Computed values

According to binary-encounter-Bethe (BEB) theory on Hartree-Fock orbitals with an ωB97M-V threshold, gaseous GaMe2(NHtBu) (name: (tert-butylamido)dimethylgallium) (remark: not checked against measurements) has a total EI cross section (70 eV) of 21.7 Å², a total EI cross section (100 eV) of 21.3 Å², a total EI cross section (200 eV) of 17.0 Å², a total EI cross section (500 eV) of 10.2 Å² and a total EI cross section (1000 eV) of 6.26 Å².
At the LAK on r2SCAN geometries level, a Ga atom (neighbours O at 1.89, 1.90, 1.96 and 2.30 Å; nearest metal Zn at 2.78 Å; 1.51 Å from the defect) with the most spin in its sphere at an O vacancy (charge +1; the missing O was bonded to 1 Ga and 2 Zn; nearest metals Ga at 1.5 Å, Zn at 2.0 Å, Zn at 2.0 Å, Ga at 2.9 Å and Ga at 3.0 Å) in a-InGaZnO4 (cooling rate 3 K/ps) (remark: not checked against measurements; a learned potential made the glass; the isotropic part lacks core polarization; this form is never the stable one in HSE06) shows a Fermi contact term of the ⁶⁹Ga nucleus of 2027 MHz, a ⁶⁹Ga hyperfine tensor eigenvalue closest to zero of 1957 MHz, a principal value of A(⁶⁹Ga) with the second-largest magnitude of 1962 MHz and a principal value of A(⁶⁹Ga) with the largest magnitude of 2162 MHz.
At the a collision-limit estimate on r2SCAN-D4//PBE0-D3(BJ) level, the gas-phase reaction AlMe2(dmae) → AlMe2 + dmae (dmae: 2-dimethylaminoethoxo) (remark: not checked against measurements) shows an upper limit of log10 k∞ (k∞ in s⁻¹) at 200 °C of -37.1, an upper limit of log10 k∞ (k∞ in s⁻¹) at 300 °C of -27.0 and an upper limit of log10 k∞ (k∞ in s⁻¹) at 400 °C of -20.0.
According to HSE06, a copper-for-antimony substitution in tellurantimony (Sb2Te3) (remark: a further charge may be stable; this method missed its lab check) has a highest stable charge state of 0.00 e and a lowest stable charge state of -2 e.
At the RPBE//rev-vdW-DF2 level, SiCl-covered Co/Si-terminated CoSi2(110) (1.21 nm² cell) (remark: not checked against measurements; the surface itself rearranges; at best metastable in rev-vdW-DF2; a forced packing, past saturation) shows an average formation energy per adsorbate at a coverage of 10.7 nm⁻², relative to gas-phase SiH4, HCl and H2 of -0.37 eV.
According to RPBE ΔSCF on r2SCAN+rVV10 geometries, a C atom (in CHF2; bonded to H and 2 F, and to Ru of the surface) of reacted CF2 (turned into CHF2 (with H from the slab, on Ru)) on Ru(0001) slab with H adatoms in threefold fcc sites at full monolayer coverage (coverage 0.99 per nm²) (remark: not checked against measurements; other products may be lower) has a C 1s binding energy shift relative to C bonded to 2 F in gas-phase CF2, with the work function of the adsorbate-free surface added of -5.97 eV.
At the HSE06-D3//r2SCAN+rVV10 level, octafluorocyclobutane adsorbed on dried amorphous SiO2, with strained, exposed Si and 1.4 free OH per nm² (coverage 0.69 per nm², intact) (remark: the same calculation in r2SCAN+rVV10 missed its lab check; one small patch, and a learned potential made the glass; the surface is metastable, as it has a lower form) shows an adsorption energy E_ads (negative = exothermic) of -0.35 eV.
At the HSE06 (partly with r2SCAN force constants) + T-matrix and Boltzmann transport level, Be on Ge's site in diamond-cubic Ge (space group Fd-3m) (charge -2, no free-carrier scattering, 1e20 defects/cm³) (remark: the same calculation in r2SCAN missed its lab check on dopants that give free carriers; from a small supercell, whose images affect the defect strongly) shows a κ_lat at 300 K with the defects modeled as pure mass disorder of 56.5 W/m·K and a κ_lat at 300 K with the defect modeled as a pure force-constant perturbation of 58.0 W/m·K.
At the PW6B95-D3(BJ)//ωB97X-D3(BJ) level, the reactant complex of the gas-phase reaction HfCp2Cl2 + C6H5OH → Hf(OC6H5)CpCl2 + CpH (singlet; second reactant: a molecular model of a phenolic hydroxyl; surface modeled: an oxidised carbon mask, or a resist) (remark: not checked against measurements) shows a 298 K enthalpy referenced to the isolated reactants of -36.3 kJ/mol.
At the rev-vdW-DF2 level, Mo(CH2CHCH2)Cp(CO)2 adsorbed on Mo(110) precovered with 4.6 H per nm² (1.75 nm² cell) (remark: a bond is so stretched that an adsorbate may be little more than its pieces; an adsorbed state may be short-lived) shows a r_max(Mo–C), adsorbate-internal bonds of 2.41 Å and a r_max(C–O), adsorbate-internal bonds of 1.37 Å.
At the harmonic transition-state theory on RPBE//rev-vdW-DF2 level, cleavage of iodine from surface-bound SiICH₃, with SiCH₃ and I both staying adsorbed, on C54-TiSi₂(111) terminated by silicon shows a base-10 logarithm of the forward reaction rate constant in s⁻¹ at 200 °C of 9.8, a base-10 logarithm of the forward reaction rate constant in s⁻¹ at 300 °C of 10.3, a base-10 logarithm of the forward reaction rate constant in s⁻¹ at 400 °C of 10.7 and a log₁₀(k_−1/s⁻¹), reverse step, per site with θ = 1 for each reacting adsorbate, T = 300 °C of 9.6.
According to HSE06-D3(BJ)//r2SCAN+rVV10, the reaction O-H* + Ru(tmm)(CO)3 → O-Ru(CO)3(tmm·H)* (Ru(tmm)(CO)3 = tricarbonyl(trimethylenemethane)ruthenium) at a full inhibitor layer of aniline (bound by aniline + OH* → C6H6N* + H2O; 2.7 per nm²) on amorphous TiO2 with 4.1 OH per nm² (1.46 nm² cell) (remark: not checked against measurements; one patch of a glass that a learned potential made; other bonds change too) has a ΔE_rxn (separated reactants → adsorbed products) of -1.30 eV.
At the PBE0-D3(BJ) level, the gas-phase reaction Sn(iPr-amd)2 → Sn(iPr-amd) + iPr-amd (iPr-amd: N,N'-diisopropylacetamidinato) (remark: not checked against measurements) shows a bond dissociation enthalpy, ΔH_298 of 289.9 kJ/mol and a ΔrS(298 K, 1 bar) of 246 J/(mol K).
At the r2SCAN+rVV10 on rev-vdW-DF2 geometries level, an ordered monolayer of the phosphonic acid C12H27O3P (R-PO(OH)2 → RPO3H* + ½ H2, R = dodecyl) on bare Ta(110) surface (remark: not checked against measurements; a small difference, which magnifies errors) shows a ΔE per added molecule (3.72 → 4.35 molecules/nm², ΔE < 0 favorable) of -5.0 eV and a ΔE per added molecule (4.35 → 5.21 molecules/nm², ΔE < 0 favorable) of -3.7 eV.
According to HSE06, monoclinic HfO2, space group P21/c, doped with bismuth (6.25% of cation sites) and containing 1.56% compensating oxygen vacancies (stress-free, one quasi-random Hf30Bi2O63 cell) (remark: not checked against measurements) has a tr(ε_∞)/3 of 4.35.
According to RPBE-D3//r2SCAN+rVV10, ZrCl4 adsorbed on hydroxylated rutile SnO2(110), with 4.7 terminal OH and 4.7 bridging OH per nm² (coverage 0.78 per nm², intact) (remark: not checked against measurements; depends on the slab's thickness) has an adsorption energy E_ads (negative = exothermic) of -1.25 eV.